Relaxed structures from a DFT study of these cases:
- N on Si's site with added H near the interface of SiO2 on Si(001) (model 2)
- N on Si's site near the interface of SiO2 on Si(001) (model 2)

They can include metastable forms and reference structures, such as a clean host or a free molecule. Learned potentials proposed many of the starting structures, and made any amorphous part.

A periodic cell (H7NO84Si166, charge +2), relaxed in r2SCAN:
258
Lattice="12.1738 0 0 0 12.1738 0 0.0833 -0.0539 29.9199" pbc="T T T"
H 12.12 8.183 0.074
Si 9.054 6.942 0.208
Si 7.013 10.743 0.54
Si 4.099 5.251 0.662
O 7.843 7.927 0.68
Si 0.916 0.411 0.823
O 8.592 5.57 0.938
H 3.5 1.225 1.143
Si 10.051 3.009 1.101
O 3.862 6.8 1.076
Si 11.149 7.753 1.094
Si 4.888 1.751 1.221
Si 0.015 4.096 1.215
O 2.021 11.422 1.163
Si 10.89 11.645 1.271
Si 7.3 8.843 1.941
O 2.958 9.098 1.913
Si 6.129 0.047 2.215
Si 8.717 4.589 2.242
Si 1.113 2.334 2.307
Si 4.721 3.755 2.367
Si 3.525 7.648 2.424
Si 9.9 1.147 2.497
Si 12.038 6.064 2.467
Si 10.969 9.65 2.474
Si 2.489 10.565 2.469
Si 6.716 4.263 3.541
Si 5.573 8 3.523
Si 7.907 0.657 3.647
Si 9.009 9.186 3.638
Si 4.339 11.496 3.63
Si 2.942 3.004 3.682
Si 1.774 6.671 3.716
Si 10.259 5.457 3.831
Si 0.604 10.225 3.848
Si 11.627 1.813 3.888
Si 6.109 6.12 4.901
Si 3.653 1.162 4.987
Si 7.279 2.468 5.005
Si 4.923 9.712 5.031
Si 8.467 10.991 5.034
Si 2.375 4.833 5.059
Si 9.619 7.347 5.056
Si 10.949 3.653 5.173
Si 1.206 8.428 5.178
Si 0.017 12.105 5.154
Si 4.271 5.475 6.314
Si 1.873 0.563 6.434
Si 5.462 1.814 6.371
Si 9.084 3.03 6.436
Si 7.829 6.699 6.411
Si 11.478 7.89 6.447
Si 3.082 9.097 6.42
Si 6.687 10.357 6.431
Si 10.302 11.54 6.434
Si 0.597 4.273 6.494
Si 4.858 3.653 7.722
Si 6.058 -0.006 7.776
Si 9.688 1.194 7.788
Si 1.221 2.4 7.78
Si 8.47 4.872 7.768
Si 12.126 6.092 7.828
Si 3.663 7.267 7.751
Si 7.263 8.522 7.784
Si 10.921 9.726 7.808
Si 2.465 10.92 7.798
Si 11.553 1.774 9.119
Si 3.048 3.033 9.119
Si 6.659 4.248 9.132
Si 1.817 6.717 9.129
Si 5.438 7.92 9.14
Si 9.089 9.104 9.149
Si 0.611 10.331 9.139
Si 7.871 0.59 9.155
Si 10.285 5.465 9.151
Si 4.264 11.549 9.178
Si 10.888 3.598 10.445
Si 3.643 1.212 10.515
Si 7.222 2.406 10.509
Si 2.425 4.87 10.453
Si 6.084 6.105 10.47
Si 9.723 7.304 10.522
Si 1.225 8.528 10.532
Si 8.495 10.932 10.503
Si 12.172 12.142 10.516
Si 4.832 9.712 10.552
Si 0.561 4.236 11.738
Si 9.079 2.956 11.824
Si 4.262 5.495 11.809
Si 1.847 0.56 11.884
Si 5.41 1.84 11.944
Si 7.877 6.734 11.862
Si 11.56 7.925 11.88
Si 6.663 10.368 11.868
Si 10.348 11.482 11.857
Si 3.009 9.125 11.961
Si 1.17 2.444 13.105
Si 8.433 4.822 13.095
Si 12.119 6.016 13.128
Si 9.669 1.103 13.184
Si 3.664 7.236 13.249
Si 7.343 8.605 13.24
Si 4.814 3.748 13.267
Si 10.988 9.718 13.319
Si 6.003 12.148 13.27
Si 2.418 10.95 13.365
Si 11.559 1.725 14.411
Si 10.244 5.41 14.414
Si 2.872 3.233 14.517
Si 1.788 6.485 14.499
Si 7.854 0.502 14.587
Si 6.705 4.301 14.605
Si 5.507 7.966 14.568
Si 9.156 9.178 14.704
Si 0.617 10.296 14.766
Si 4.226 11.603 14.751
N 2.113 4.794 15.439
Si 10.923 3.56 15.675
Si 7.405 2.423 15.845
Si 9.522 7.132 15.841
Si 6.501 6.285 15.884
Si 12.153 0.108 16.011
Si 3.602 1.443 15.954
Si 1.233 8.29 16.003
H 2.895 5.079 16.081
Si 4.882 9.663 16.124
Si 8.504 10.994 16.155
O 8.021 6.69 16.465
Si 0.698 4.367 16.634
Si 11.59 7.208 17.135
Si 10.109 0.289 17.235
Si 5.562 2.018 17.196
Si 9.36 2.606 17.172
Si 4.584 6.304 17.217
Si 1.799 0.87 17.349
O 0.233 5.785 17.288
Si 3.284 8.293 17.328
Si 6.774 9.988 17.544
O 5.439 3.41 18.038
H 2.249 11.912 18.195
O 5.856 0.86 18.281
Si 1.534 3.011 18.357
O 9.128 3.423 18.59
Si 4.362 4.45 18.64
O 11.293 7.61 18.671
O 2.957 3.667 18.813
O 10.295 10.04 18.841
O 2.98 8.511 18.925
Si 6 11.606 19.019
Si 10.602 11.567 19.316
Si 7.255 8.443 19.402
O 6.284 7.118 19.512
O 8.825 7.994 19.524
Si 10.333 8.581 19.527
O 0.488 3.18 19.582
O 4.552 11.221 19.63
O 12.149 11.728 19.805
O 4.866 4.947 20.087
Si 8.951 3.192 20.195
O 7.045 11.704 20.249
O 8.032 1.89 20.413
Si 2.938 8.303 20.546
H 6.923 9.244 20.598
O 9.656 11.966 20.57
Si 5.405 6.357 20.678
O 2.409 0.02 20.763
O 10.394 2.869 20.828
O 11.054 8.785 20.946
Si 8.198 0.385 20.98
Si 11.987 2.887 21.032
O 8.27 4.444 20.963
O 4.105 7.268 21.012
O 1.453 7.841 20.966
Si 3.687 11.22 20.995
Si 0.83 0.006 21.123
O 3.197 9.712 21.269
O 0.35 1.473 21.57
Si 12.21 7.976 21.75
O 6.348 5.959 21.93
O 11.612 6.488 21.88
O 0.166 3.988 22.133
O 4.595 11.674 22.237
Si 7.378 4.747 22.302
O 0.638 11.15 22.323
H 8.054 0.313 22.433
O 6.624 3.374 22.73
Si 12.004 5.34 22.934
O 0.183 8.746 23.166
O 8.282 5.2 23.566
Si 12.235 10.314 23.566
O 4.971 1.568 23.717
O 1.15 5.824 23.705
Si 4.615 0.002 23.773
O 10.705 10.791 23.791
O 10.843 5.227 24.028
Si 6.118 2.626 24.083
O 3.156 11.926 24.423
Si 9.438 4.764 24.625
O 5.719 11.407 24.648
O 7.318 1.83 24.838
O 9.536 3.153 24.754
O 8.209 10.63 24.767
O 5.617 6.347 24.948
O 6.317 8.879 24.95
O 0.955 10.579 24.892
O 3.238 5.229 24.991
Si 9.722 11.097 25.039
O 5.489 3.744 25.051
Si 1.654 5.415 25.174
O 9.651 0.531 25.282
Si 6.733 10.385 25.354
Si 8.812 1.903 25.469
Si 4.742 5.094 25.483
Si 2.394 11.011 25.509
O 0.975 3.985 25.585
Si 6.043 7.598 25.877
O 3.293 9.719 25.886
O 9.202 5.459 26.071
O 1.282 6.619 26.198
O 10.307 10.167 26.224
O 2.921 2.486 26.521
Si 1.382 2.921 26.745
O 7.374 7.248 26.728
O 0.456 1.566 26.816
O 4.843 7.902 26.917
O 2.174 11.783 26.911
O 8.725 2.234 27.048
O 6.683 10.528 26.988
O 4.726 5.146 27.101
H 3.618 2.618 27.172
Si 8.272 6.023 27.27
Si 3.722 8.995 27.28
O 12.019 8.503 27.502
Si 1.091 7.431 27.587
Si 11.133 9.876 27.569
Si 0.902 0.243 27.674
O 7.301 4.811 27.761
O 12.009 11.215 27.847
O 2.424 8.293 27.937
O 5.433 2.911 28.086
O 1.15 3.701 28.13
Si 5.765 4.507 28.144
O 5.504 0.288 28.268
O 4.417 10.046 28.316
Si 5.827 10.861 28.349
O 9.272 0.151 28.509
O 9.143 6.585 28.526
Si 8.854 1.718 28.554
O 0.907 6.284 28.738
O 10.011 9.788 28.767
Si 5.855 1.668 29.046
O 1.252 0.752 29.18
O 7.444 1.806 29.338
Si 1.302 4.791 29.286
O 9.863 2.643 29.417
O 5.477 5.128 29.603
Si 9.385 11.086 29.582
O 2.864 4.726 29.768

A periodic cell (H7NO84Si166, charge +2), relaxed in r2SCAN:
258
Lattice="12.1738 0 0 0 12.1738 0 0.0833 -0.0539 29.9199" pbc="T T T"
H 12.125 8.192 0.062
Si 9.06 6.964 0.203
Si 7.016 10.762 0.539
Si 4.106 5.266 0.667
O 7.846 7.949 0.665
Si 0.929 0.418 0.814
O 8.597 5.591 0.929
H 3.516 1.239 1.134
Si 10.056 3.022 1.08
O 3.867 6.815 1.068
Si 11.157 7.768 1.089
Si 4.901 1.77 1.221
Si 0.021 4.109 1.212
O 2.037 11.435 1.154
Si 10.901 11.656 1.253
Si 7.309 8.857 1.939
O 2.972 9.111 1.903
Si 6.14 0.065 2.215
Si 8.728 4.6 2.225
Si 1.127 2.344 2.296
Si 4.728 3.77 2.37
Si 3.534 7.662 2.422
Si 9.916 1.163 2.479
Si 12.046 6.078 2.462
Si 10.986 9.668 2.464
Si 2.503 10.578 2.464
Si 6.731 4.275 3.533
Si 5.583 8.012 3.512
Si 7.926 0.669 3.637
Si 9.026 9.198 3.623
Si 4.35 11.506 3.622
Si 2.95 3.013 3.681
Si 1.786 6.685 3.707
Si 10.267 5.464 3.82
Si 0.622 10.236 3.837
Si 11.643 1.819 3.876
Si 6.123 6.131 4.892
Si 3.668 1.171 4.983
Si 7.298 2.48 4.995
Si 9.634 7.357 5.045
Si 4.937 9.723 5.025
Si 8.487 11.001 5.024
Si 2.383 4.845 5.051
Si 0.034 12.117 5.146
Si 10.966 3.66 5.158
Si 1.216 8.441 5.173
Si 4.287 5.481 6.304
Si 1.887 0.57 6.431
Si 5.479 1.825 6.362
Si 9.107 3.034 6.424
Si 7.848 6.706 6.401
Si 11.495 7.895 6.437
Si 3.099 9.105 6.41
Si 6.704 10.366 6.418
Si 10.319 11.546 6.426
Si 0.611 4.277 6.488
Si 4.874 3.66 7.717
Si 3.678 7.273 7.739
Si 6.085 0.006 7.766
Si 9.706 1.201 7.785
Si 1.236 2.407 7.779
Si 8.499 4.876 7.755
Si 12.136 6.095 7.821
Si 7.284 8.53 7.772
Si 10.935 9.729 7.798
Si 2.483 10.928 7.794
Si 11.565 1.781 9.12
Si 3.063 3.034 9.12
Si 6.694 4.239 9.113
Si 1.837 6.713 9.117
Si 5.461 7.917 9.125
Si 9.109 9.109 9.144
Si 0.625 10.335 9.132
Si 7.887 0.599 9.158
Si 10.309 5.464 9.153
Si 4.284 11.572 9.164
Si 6.135 6.101 10.442
Si 3.657 1.22 10.53
Si 7.231 2.413 10.523
Si 10.905 3.599 10.459
Si 2.433 4.872 10.455
Si 9.743 7.306 10.517
Si 1.235 8.52 10.516
Si 4.875 9.73 10.523
Si 8.521 10.938 10.501
Si 12.187 12.143 10.512
Si 9.087 2.958 11.836
Si 0.586 4.208 11.76
Si 4.32 5.448 11.77
Si 1.846 0.563 11.889
Si 7.908 6.73 11.864
Si 11.579 7.925 11.881
Si 3.02 9.189 11.919
Si 6.69 10.383 11.866
Si 10.371 11.488 11.864
Si 5.406 1.87 11.971
Si 3.995 7.371 13.029
Si 1.207 2.429 13.148
Si 8.436 4.819 13.117
Si 12.11 6.001 13.114
Si 9.693 1.103 13.196
Si 7.408 8.623 13.231
Si 6.013 -0.013 13.266
Si 4.785 3.764 13.344
Si 11.034 9.719 13.322
Si 2.427 10.961 13.38
H 2.935 6.676 14.063
Si 11.572 1.72 14.44
Si 10.259 5.362 14.433
Si 7.864 0.496 14.582
Si 2.809 3.319 14.627
Si 6.712 4.295 14.636
Si 5.611 8.015 14.602
Si 9.213 9.165 14.696
Si 4.228 11.649 14.743
Si 1.569 6.266 14.756
Si 0.654 10.258 14.801
N 1.97 4.708 15.494
Si 10.907 3.523 15.747
Si 9.581 7.119 15.825
Si 7.386 2.393 15.866
Si 6.566 6.295 15.926
Si 12.167 0.082 16.029
Si 3.583 1.458 15.982
Si 1.248 8.24 16.109
Si 4.828 9.705 16.099
Si 8.53 10.971 16.13
O 8.081 6.712 16.493
Si 0.691 4.317 16.696
Si 10.115 0.236 17.25
Si 5.548 1.985 17.217
Si 9.33 2.543 17.191
Si 11.563 7.156 17.2
Si 1.805 0.833 17.387
O 0.204 5.739 17.369
Si 3.339 8.318 17.39
Si 6.736 10.018 17.473
Si 4.949 6.479 17.684
O 5.425 3.382 18.066
H 2.262 11.854 18.202
O 5.888 0.85 18.325
Si 1.514 2.972 18.399
O 9.073 3.325 18.626
Si 4.366 4.409 18.7
O 11.118 7.52 18.715
O 2.933 3.699 18.788
O 10.148 9.965 18.913
O 3.018 8.631 18.973
Si 6.007 11.583 19.034
O 5.959 6.996 19.202
Si 7.079 8.399 19.243
Si 10.566 11.488 19.33
O 8.617 7.938 19.535
Si 10.161 8.493 19.567
O 0.525 3.128 19.674
O 4.564 11.207 19.657
O 12.129 11.598 19.791
Si 8.929 3.126 20.233
O 4.811 4.821 20.212
O 7.098 11.602 20.229
O 8.004 1.84 20.531
H 6.545 8.969 20.498
Si 2.894 8.356 20.573
O 9.68 11.96 20.604
Si 5.28 6.285 20.685
O 2.382 12.131 20.759
O 10.383 2.838 20.851
O 1.373 7.967 20.922
Si 8.2 0.311 21.022
O 8.256 4.416 20.952
O 4.01 7.219 20.994
O 10.87 8.648 20.999
Si 3.698 11.218 21.025
Si 11.971 2.807 21.087
Si 0.799 12.08 21.109
O 3.272 9.697 21.363
O 0.283 1.355 21.577
Si 12.133 7.93 21.738
O 6.417 6.067 21.793
O 11.7 6.383 21.802
O 0.145 3.87 22.23
O 4.607 11.745 22.233
Si 7.374 4.792 22.272
O 0.63 11.022 22.286
H 8.025 0.173 22.466
O 6.526 3.487 22.724
Si 12.023 5.286 22.936
O 0.082 8.671 23.172
O 8.275 5.246 23.532
Si 12.204 10.251 23.562
O 4.949 1.616 23.735
O 1.165 5.793 23.697
Si 4.606 0.045 23.783
O 10.696 10.793 23.781
O 10.83 5.287 24.002
Si 6.095 2.683 24.081
O 3.138 11.931 24.396
Si 9.431 4.808 24.605
O 5.714 11.449 24.65
O 9.539 3.198 24.729
O 7.331 1.885 24.77
O 8.198 10.658 24.769
O 5.606 6.377 24.945
O 6.302 8.912 24.942
O 0.96 10.524 24.86
O 3.238 5.239 25.006
Si 9.715 11.122 25.03
O 5.496 3.774 25.092
O 9.649 0.564 25.23
Si 1.653 5.419 25.183
Si 8.815 1.938 25.436
Si 6.721 10.416 25.358
Si 4.741 5.126 25.508
Si 2.385 11.002 25.483
O 0.972 3.992 25.593
Si 6.038 7.631 25.876
O 3.307 9.73 25.867
O 9.186 5.498 26.047
O 1.27 6.638 26.181
O 10.308 10.201 26.214
O 2.918 2.484 26.527
O 7.372 7.28 26.716
O 0.451 1.575 26.815
Si 1.38 2.927 26.755
O 4.842 7.927 26.92
O 2.151 11.781 26.875
O 8.72 2.245 27.016
O 6.671 10.55 26.988
O 4.726 5.187 27.122
H 3.619 2.641 27.171
Si 8.268 6.054 27.265
Si 3.718 9.019 27.275
O 12.006 8.515 27.486
Si 1.082 7.447 27.577
Si 11.123 9.89 27.565
Si 0.9 0.248 27.668
O 7.3 4.839 27.748
O 12.006 11.224 27.846
O 2.413 8.318 27.916
O 5.431 2.937 28.08
O 1.155 3.71 28.135
Si 5.769 4.53 28.154
O 5.499 0.312 28.264
O 4.404 10.075 28.309
Si 5.82 10.884 28.358
O 9.271 0.168 28.487
Si 8.858 1.735 28.531
O 9.145 6.609 28.515
O 0.915 6.294 28.722
O 9.997 9.803 28.753
Si 5.856 1.692 29.042
O 1.273 0.754 29.166
O 7.448 1.833 29.312
Si 1.312 4.806 29.288
O 9.869 2.66 29.39
O 5.494 5.14 29.617
Si 9.382 11.109 29.574
O 2.878 4.743 29.755

A periodic cell (H7NO84Si166, charge -2), relaxed in r2SCAN:
258
Lattice="12.1738 0 0 0 12.1738 0 0.0833 -0.0539 29.9199" pbc="T T T"
H 12.096 8.176 0.064
Si 9.051 6.936 0.215
Si 7.021 10.739 0.559
Si 4.095 5.241 0.673
O 7.833 7.921 0.667
Si 0.921 0.409 0.837
O 8.589 5.559 0.93
H 3.511 1.225 1.119
Si 10.05 3.005 1.115
O 3.847 6.792 1.064
Si 11.145 7.749 1.105
O 2.03 11.418 1.149
Si 4.896 1.75 1.232
Si 0.013 4.092 1.238
Si 10.897 11.639 1.278
O 2.967 9.096 1.886
Si 7.304 8.829 1.954
Si 6.132 0.045 2.23
Si 8.72 4.587 2.25
Si 1.122 2.331 2.32
Si 4.725 3.752 2.377
Si 3.524 7.647 2.424
Si 9.908 1.145 2.502
Si 12.043 6.066 2.479
Si 10.977 9.649 2.483
Si 2.497 10.559 2.467
Si 5.569 7.997 3.518
Si 6.724 4.265 3.552
Si 9.015 9.18 3.638
Si 4.335 11.489 3.634
Si 7.915 0.655 3.655
Si 2.948 3.002 3.7
Si 1.785 6.677 3.722
Si 10.259 5.456 3.837
Si 0.622 10.22 3.846
Si 11.635 1.807 3.899
Si 6.109 6.122 4.908
Si 3.664 1.158 5
Si 7.289 2.467 5.013
Si 4.926 9.709 5.038
Si 8.475 10.986 5.037
Si 2.378 4.837 5.07
Si 9.624 7.344 5.066
Si 10.957 3.652 5.178
Si 1.211 8.431 5.19
Si 0.035 12.101 5.159
Si 4.277 5.475 6.332
Si 1.884 0.558 6.449
Si 5.47 1.817 6.386
Si 9.094 3.029 6.443
Si 7.832 6.7 6.417
Si 3.092 9.093 6.432
Si 6.691 10.358 6.431
Si 10.315 11.531 6.431
Si 0.604 4.268 6.508
Si 11.49 7.883 6.455
Si 4.866 3.654 7.744
Si 6.071 -0.005 7.786
Si 9.707 1.187 7.786
Si 1.237 2.398 7.797
Si 8.473 4.871 7.774
Si 12.135 6.087 7.844
Si 3.669 7.268 7.773
Si 7.268 8.527 7.79
Si 10.928 9.72 7.81
Si 2.48 10.919 7.815
Si 11.559 1.772 9.127
Si 3.054 3.039 9.148
Si 0.617 10.317 9.146
Si 7.89 0.593 9.156
Si 6.672 4.252 9.152
Si 10.29 5.463 9.154
Si 1.831 6.702 9.156
Si 5.456 7.917 9.156
Si 9.098 9.107 9.153
Si 4.278 11.553 9.198
Si 10.898 3.599 10.447
Si 3.657 1.214 10.546
Si 7.233 2.399 10.522
Si 2.441 4.868 10.504
Si 6.093 6.108 10.495
Si 9.729 7.305 10.525
Si 8.504 10.937 10.51
Si 12.183 12.131 10.52
Si 1.236 8.527 10.55
Si 4.842 9.712 10.569
Si 9.091 2.965 11.827
Si 0.55 4.237 11.76
Si 1.841 0.545 11.9
Si 4.293 5.493 11.854
Si 7.904 6.733 11.874
Si 11.561 7.918 11.886
Si 6.684 10.364 11.881
Si 10.354 11.485 11.871
Si 5.431 1.848 11.974
Si 3.03 9.103 11.987
Si 1.181 2.433 13.104
Si 8.476 4.824 13.116
Si 12.155 6.041 13.148
Si 9.681 1.112 13.195
Si 4.881 3.747 13.314
H 2.476 4.812 13.301
Si 3.702 7.238 13.305
Si 7.364 8.604 13.255
Si 11.006 9.716 13.326
Si 5.995 12.136 13.283
Si 2.433 10.939 13.376
Si 11.566 1.744 14.422
Si 2.764 3.574 14.406
Si 10.28 5.42 14.427
Si 1.871 6.299 14.52
Si 7.849 0.516 14.588
Si 6.751 4.344 14.615
Si 5.556 7.952 14.57
Si 9.183 9.158 14.71
Si 0.639 10.252 14.784
Si 4.214 11.638 14.786
N 1.927 4.766 15.481
Si 10.922 3.564 15.723
Si 7.367 2.434 15.846
Si 3.556 1.552 15.858
Si 9.535 7.117 15.88
Si 12.178 0.104 15.995
Si 6.477 6.287 15.96
Si 1.267 8.213 15.968
Si 4.85 9.624 16.107
Si 8.508 10.99 16.139
O 8.04 6.696 16.521
Si 0.711 4.39 16.662
Si 4.363 6.119 16.869
Si 9.326 2.601 17.142
Si 11.621 7.207 17.13
Si 10.115 0.304 17.197
Si 5.488 2.024 17.16
Si 1.836 0.881 17.313
Si 3.304 8.186 17.293
O 0.166 5.757 17.392
Si 6.76 9.976 17.513
O 5.397 3.384 18.055
O 5.849 0.862 18.246
H 2.243 11.912 18.173
Si 1.533 3.011 18.342
Si 4.303 4.491 18.526
O 9.13 3.392 18.603
O 11.36 7.691 18.67
O 2.937 3.657 18.875
O 3.006 8.508 18.906
O 10.281 10.083 18.868
Si 5.997 11.611 18.966
Si 10.595 11.618 19.288
Si 7.297 8.477 19.378
O 8.866 8.002 19.519
Si 10.36 8.613 19.508
O 0.48 3.119 19.6
O 6.351 7.162 19.57
O 4.555 11.242 19.63
O 12.137 11.752 19.827
O 4.845 5.003 19.983
Si 8.948 3.194 20.194
O 7.031 11.73 20.219
O 8.01 1.92 20.479
Si 2.957 8.306 20.502
Si 5.397 6.369 20.617
H 7.015 9.303 20.576
O 9.657 12.017 20.563
O 2.407 0.045 20.8
O 10.38 2.892 20.877
Si 8.181 0.39 20.959
Si 11.979 2.877 21.032
O 8.271 4.456 20.966
O 4.122 7.297 21.027
O 1.475 7.833 20.97
O 11.068 8.807 20.951
Si 3.679 11.222 20.97
Si 0.822 0.024 21.128
O 3.172 9.722 21.25
O 0.324 1.47 21.632
Si 12.227 7.983 21.72
O 6.285 5.915 21.92
O 11.615 6.499 21.876
O 0.169 3.985 22.142
O 4.583 11.651 22.242
Si 7.347 4.744 22.273
O 0.642 11.16 22.336
H 8.032 0.268 22.415
O 6.628 3.354 22.735
Si 11.991 5.34 22.915
O 0.194 8.737 23.16
Si 0.065 10.302 23.55
O 8.239 5.2 23.564
O 4.967 1.553 23.73
O 1.122 5.823 23.724
Si 4.608 -0.014 23.762
O 10.705 10.773 23.797
O 10.816 5.23 24.007
Si 6.113 2.617 24.077
O 3.155 11.923 24.436
Si 9.41 4.767 24.598
O 9.518 3.154 24.742
O 5.711 11.397 24.655
O 8.204 10.62 24.779
O 7.302 1.828 24.865
O 0.948 10.567 24.895
O 5.471 3.736 25.043
O 3.221 5.223 25
O 5.6 6.346 24.956
O 6.31 8.873 24.961
Si 9.72 11.09 25.034
Si 1.636 5.411 25.18
O 9.644 0.527 25.27
Si 6.726 10.381 25.361
Si 8.808 1.902 25.465
Si 4.73 5.085 25.479
Si 2.385 11.003 25.507
O 0.967 3.979 25.6
Si 6.032 7.592 25.885
O 3.286 9.712 25.892
O 9.186 5.455 26.057
O 1.277 6.614 26.212
O 10.302 10.168 26.228
O 2.912 2.485 26.555
O 7.362 7.238 26.733
O 0.453 1.56 26.823
Si 1.371 2.921 26.767
O 4.833 7.899 26.926
O 2.167 11.775 26.911
O 8.753 2.232 27.045
O 6.679 10.52 26.994
O 4.718 5.134 27.098
H 3.614 2.641 27.196
Si 8.266 6.012 27.27
Si 3.718 8.998 27.289
O 12.014 8.502 27.503
Si 1.086 7.428 27.601
Si 11.124 9.875 27.576
Si 0.902 0.238 27.684
O 7.29 4.8 27.752
O 12.007 11.211 27.846
O 2.418 8.296 27.944
O 5.423 2.903 28.085
O 1.123 3.703 28.143
Si 5.755 4.497 28.146
O 5.511 0.284 28.27
O 4.417 10.049 28.319
Si 5.838 10.856 28.371
O 9.272 0.151 28.511
O 9.137 6.573 28.522
Si 8.865 1.719 28.557
O 0.91 6.279 28.747
O 10.002 9.79 28.766
Si 5.853 1.664 29.058
O 1.254 0.749 29.183
O 7.446 1.821 29.318
Si 1.295 4.784 29.313
O 9.869 2.646 29.418
O 5.47 5.126 29.598
Si 9.385 11.09 29.6
O 2.87 4.713 29.751
